Computed values

The (210) surface of SrPtSn (space group Pnma) was studied in r2SCAN, where its surface formation energy equals 0.78 J/m2.

The (201) face of alpha-Mg<sub>2</sub>GeO<sub>4</sub> was studied in r2SCAN, where its surface formation energy equals 1.42 J/m2.

Within r2SCAN, the (11-23) surface of Zr2V3Ru (space group P63/mmc) is found to have a surface formation energy of 2.49 J/m2.

The (11-20) face of Sn<sub>3</sub>NiHf<sub>5</sub> (space group P6<sub>3</sub>/mcm, no. 193) (non-spin-polarized) was studied in PBEsol, where its surface formation energy equals 1.71 J/m2.

Within r²SCAN+rVV10, the (001) face of Bi<sub>4</sub>ZnPr<sub>2</sub> (space group P-4m2, no. 115) is found to have a surface formation energy of 0.90 J/m2.

The (112) surface of ZrTiAs (space group I4/mmm) was studied in r²SCAN+rVV10, where its surface formation energy equals 1.95 J/m2.

Within r2SCAN, the (111) face of PdNi<sub>4</sub>Zr (space group F-43m, no. 216) is found to have a surface formation energy of 2.28 J/m2.

Within r²SCAN+rVV10, the (20-21) face of ZrS (space group P6<sub>3</sub>/mmc, no. 194) is found to have a surface formation energy of 1.53 J/m2.

The (100) face of Rh<sub>5</sub>VMg<sub>2</sub>B<sub>2</sub> (space group P4/mbm, no. 127) was studied in r²SCAN+rVV10, where its surface formation energy equals 2.45 J/m2.

The (110) face of Sr<sub>4</sub>GeN<sub>4</sub> (space group C2/c, no. 15) was studied in r2SCAN, where its surface formation energy equals 0.86 J/m2.

The (110) surface of Ca2Pt4Zn3 (space group Cmce) was studied in r2SCAN, where its surface formation energy equals 1.32 J/m2.

The (210) face of ordered Mg<sub>0.2</sub>Zn<sub>0.8</sub>Se (space group I-4, no. 82) was studied in r²SCAN+rVV10, where its surface formation energy equals 0.56 J/m2.

Within r²SCAN+rVV10, the (012) surface of TaS5 (space group P21/m) is found to have a surface formation energy of 0.16 J/m2.

The (101) face of InAg<sub>5</sub>Ca<sub>12</sub> (space group Immm, no. 71) was studied in r2SCAN (remark: perhaps lowered by a distortion), where its surface formation energy equals 0.64 J/m2.

Within r2SCAN, the (100) face of VCa<sub>11</sub>Sr<sub>4</sub>O<sub>16</sub> (space group I4/mmm, no. 139) (remark: may be polar) is found to have a surface formation energy of 0.68 J/m2.

Within r²SCAN+rVV10, the (021) face of Sn<sub>2</sub>CuSb<sub>3</sub> (space group Cc, no. 9) is found to have a surface formation energy of 0.67 J/m2.

Within r2SCAN, the (10-14) face of Ba<sub>3</sub>SeO<sub>6</sub> (space group R-3, no. 148) is found to have a surface formation energy of 0.70 J/m2.

The (10-12) surface of KP3O8 (space group P-3) was studied in r2SCAN, where its surface formation energy equals 0.49 J/m2.

Within r2SCAN, the (112) face of Al<sub>2</sub>AuTh (space group Cmcm, no. 63) is found to have a surface formation energy of 1.07 J/m2.

The (0001) surface of YB (space group R-3m) was studied in r²SCAN+D4, where its surface formation energy equals 1.00 J/m2.

The (101) surface of LaAgAl2 (space group Cmcm) was studied in r2SCAN, where its surface formation energy equals 1.13 J/m2.

Within r2SCAN, the (001) face of Ta<sub>11</sub>BiCa<sub>8</sub>O<sub>38</sub> (space group P2, no. 3) (remark: may be polar) is found to have a surface formation energy of 1.07 J/m2.

Within r2SCAN, the (10-11) face of Co<sub>3</sub>Mg<sub>2</sub>Si (space group R-3m, no. 166) is found to have a surface formation energy of 1.85 J/m2.

Within r2SCAN, the (131) face of ScRa<sub>5</sub>O<sub>6</sub> (space group C2/m, no. 12) (remark: perhaps lowered by a distortion) is found to have a surface formation energy of 0.18 J/m2.

Within r2SCAN, the (001) face of SnBi<sub>11</sub>F<sub>36</sub> (space group C2, no. 5) (remark: perhaps lowered by a distortion) is found to have a surface formation energy of 0.38 J/m2.

Within r2SCAN, the (010) face of BeCd<sub>7</sub>Cu<sub>16</sub>Si<sub>8</sub>S<sub>32</sub> (space group Cm, no. 8) is found to have a surface formation energy of 0.65 J/m2.

Within r2SCAN, the (110) face of TiAlCa<sub>2</sub>Si<sub>2</sub>O<sub>9</sub>F (space group P1, no. 1) is found to have a surface formation energy of 0.97 J/m2.

Within r²SCAN+U, the (11-1) surface of LaMoO4 (space group C2/c) is found to have a surface formation energy of 0.86 J/m2.

Within r2SCAN, the (001) surface of RbSm2CuSe4 (space group Cmcm) is found to have a surface formation energy of 0.43 J/m2.

The (011) face of TiZn<sub>2</sub>O<sub>4</sub> (space group Pnma, no. 62) was studied in r2SCAN, where its surface formation energy equals 0.75 J/m2.

The (102) face of BeCd<sub>3</sub>S<sub>4</sub> (space group I-42m, no. 121) was studied in r2SCAN, where its surface formation energy equals 0.48 J/m2.

Within r²SCAN+rVV10, the (116) face of CdSiSb<sub>2</sub> (space group I-42d, no. 122) is found to have a surface formation energy of 0.65 J/m2.